Calculated properties

When the sodium interstitial in orthorhombic Ru2Si3 is calculated with the study of a defect (r2SCAN, against HSE06's band edges), the defect's formation energy in mid-gap, under the growth that favours it is 3.00 eV and the interstitial's formation energy in mid-gap, from its element is 3.00 eV.